{"compound": "polar orthorhombic Hf₀.₅Zr₀.₅O₂ (space group 29) with cation-site Er at 6.25% and compensating O vacancies on 1.56% of the O sublattice", "system": "(111) film at 0% biaxial strain, one quasi-random Hf15Zr15Er2O63 cell, uniform polarization reversal with the polar and spacer layers swapping roles", "method": "DFT-LDA", "remark": "the same calculation in r2SCAN+rVV10 missed its lab check; real films switch at far lower fields", "intrinsic coercive field from the path's steepest slope (forward) [MV/cm]": 9.6, "intrinsic coercive field from the path's steepest slope (backward) [MV/cm]": 8.1}
{"compound": "oxygen-deficient ferroelectric o-phase Hf₀.₅Zr₀.₅O₂ (Pca2_1), uncompensated, O-site vacancy fraction 3.12%", "system": "(111) film at +2% biaxial strain, one quasi-random Hf16Zr16O62 cell, uniform polarization reversal through the tetragonal structure", "method": "DFT-LDA", "remark": "the same calculation in r2SCAN+rVV10 missed its lab check; the tetragonal structure is distorted; real films switch at far lower fields", "intrinsic coercive field from the path's steepest slope (forward) [MV/cm]": 14.4, "intrinsic coercive field from the path's steepest slope (backward) [MV/cm]": 15.1}
{"compound": "Ce-doped polar orthorhombic ZrO₂ (Pca2₁) with Ce on 12.5% of cation sites", "system": "(001) film at -2% biaxial strain, one quasi-random Zr28Ce4O64 cell, uniform polarization reversal through the tetragonal structure", "method": "DFT-LDA", "remark": "the same calculation in r2SCAN+rVV10 missed its lab check; real films switch at far lower fields", "intrinsic coercive field from the path's steepest slope (forward) [MV/cm]": 10.3, "intrinsic coercive field from the path's steepest slope (backward) [MV/cm]": 10.0}
{"compound": "polar orthorhombic (Pca21) HfO2 with uncompensated vacancies on 3.12% of the O sites", "system": "(001) film at +2% biaxial strain, Hf32O62 cell, uniform polarization reversal with the polar and spacer layers swapping roles", "method": "r²SCAN+rVV10", "remark": "this method missed its lab check; the path passes a structure below both polar states; real films switch at far lower fields", "intrinsic coercive field from the path's steepest slope (forward) [MV/cm]": 30.4, "intrinsic coercive field from the path's steepest slope (backward) [MV/cm]": 31.5}
{"compound": "polar orthorhombic Hf₀.₅Zr₀.₅O₂ (space group 29) with cation-site Lu at 6.25% and compensating O vacancies on 1.56% of the O sublattice", "system": "(001) film at 0% biaxial strain, one quasi-random Hf15Zr15Lu2O63 cell, uniform polarization reversal with the polar and spacer layers swapping roles", "method": "GGA-PBEsol", "remark": "the same calculation in r2SCAN+rVV10 missed its lab check; real films switch at far lower fields", "intrinsic coercive field from the path's steepest slope (forward) [MV/cm]": 10.8, "intrinsic coercive field from the path's steepest slope (backward) [MV/cm]": 8.7}
{"compound": "polar orthorhombic (Pca21) Hf0.5Zr0.5O2 with Ce on 6.25% of the cation sites", "system": "(001) film at +3% biaxial strain, one quasi-random Hf15Zr15Ce2O64 cell, uniform polarization reversal with the polar and spacer layers swapping roles", "method": "r²SCAN+rVV10", "remark": "this method missed its lab check; the path passes a structure below both polar states; real films switch at far lower fields", "intrinsic coercive field from the path's steepest slope (forward) [MV/cm]": 21.3, "intrinsic coercive field from the path's steepest slope (backward) [MV/cm]": 31.9}
{"compound": "polar orthorhombic (Pca21) HfO2 with Ti on 6.25% of the cation sites", "system": "(111) film at -2% biaxial strain, one quasi-random Hf30Ti2O64 cell, uniform polarization reversal with oxygen crossing the cation planes, through Pbcm", "method": "GGA-PBEsol", "remark": "the same calculation in r2SCAN+rVV10 missed its lab check; real films switch at far lower fields", "intrinsic coercive field from the path's steepest slope (forward) [MV/cm]": 17.8, "intrinsic coercive field from the path's steepest slope (backward) [MV/cm]": 17.0}